{"compound": "SiO₂ on Si₀.₇₅Ge₀.₂₅(110) pseudomorphic to Si", "system": "Si dangling bond (backed by three Si, a centre of the Pb family) with N in place of the Si near the interface, 1.0 Å deep in Si₀.₇₅Ge₀.₂₅, measured from interface 1", "method": "DFT-HSE06", "remark": "one site in one model; not checked against measurements", "passivation reaction energy (negative if exothermic) exchanging atoms with N2 molecules and Si (Fermi level at mid-gap of Si0.75Ge0.25) [eV]": -1.25}